{"compound": "methyl-terminated amorphous SiO2 with residual OH (2.8 Si-CH3 and 1.4 OH per nm²), a model of SiOCH", "system": "acetylacetone (enol) adsorbed, 1.45 nm² surface unit cell, gas-phase pressure of 10 Pa", "method": "transition-state theory on optB88-vdW//r2SCAN+rVV10", "remark": "not checked against measurements; one patch of a glass that a learned potential made; the slab may have a lower form", "log10 of the equilibrium fractional coverage by the intact molecule, ignoring reactions (250 °C)": -4.5}